Simulation summary

| compound | space group | system | experiment | functional | longitudinal sound velocity vl (polycrystalline) [km/s] | polycrystalline transverse sound velocity [km/s] | Debye temperature ΘD from the average sound velocity [K] |
|---|---|---|---|---|---|---|---|
| half-Heusler CoZrAs | - | - | - | PET-OMat-S (machine-learned potential) | 5.698 | 3.329 | 431.2 |
| cubic AuCs | Pm3̄m | - | Debye temperature 72 K (CsCl type, from Moessbauer data, at 1 bar, Au-197 Moessbauer) | PET-OMAD-S (machine-learned potential) | 1.860 | 1.044 | 104.8 |
| trigonal Al₃Ru₂Ni | P3̄m1 | - | - | PBEsol | 6.987 | 3.997 | 567.2 |
| zinc-blende ZnS | F4̄3m | pressurized to 10 GPa | ZnS (cubic, F-43m) at ambient pressure: Debye temperature 315 K (300 K); ZnS (sphalerite, F-43m) at ambient pressure: transverse speed of sound 2.56 km/s; ZnS (β, F-43m) at ambient pressure: longitudinal speed of sound 5.51 km/s | PET-OMAD-S (machine-learned potential) | 5.871 | 2.555 | 332.0 |